Compound & Symmetry & Theory & E_f [eV atom⁻¹] \\
\hline
Si2H6Cl & P1 & r2SCAN+D4 & -0.1 \\